Calculated properties

crystal	space group	method	net magnetic moment μ [Bohr magnetons per atom]
massicot (PbO)	-	optB86b-vdW	0.00
La$_2$NiO$_4$	Immm	r2SCAN+U	0.00
MoO3	Ima2	r2SCAN+rVV10	0.00
B2 LuMg	Pm-3m	DFT (r2SCAN)	0.00